First-principles data

r2SCAN gives δ-AuSn (uniaxially strained by +1% along [0001], zero transverse strain) a density of states within about 0.2 eV of the Fermi level of 0.320 states/eV per atom and a mean Fermi velocity of 12.01 10⁵ m/s.
mBEEF gives ordered Sn0.5Ge0.25Si0.25 (Pmm2) (0.5 GPa) a density of states within about 0.2 eV of the Fermi level of 0.025 states/eV per atom.
r2SCAN gives LaTiAu2Ga (I-4m2) a density of states within about 0.2 eV of the Fermi level of 0.774 states/eV per atom, a Drude plasma energy (mean over directions) of 2.531 eV, a Drude plasma energy (in the basal plane) of 2.837 eV, a Drude plasma energy (along c) of 1.767 eV, a resistivity times mean free path, ρλ (mean over directions) of 19.51 10⁻¹⁶ Ω m² and a resistivity times mean free path, ρλ (in the basal plane) of 15.72 10⁻¹⁶ Ω m².
TM predicts that InTeS (Cmcm) (1.5 GPa) has a density of states within about 0.2 eV of the Fermi level of 0.217 states/eV per atom.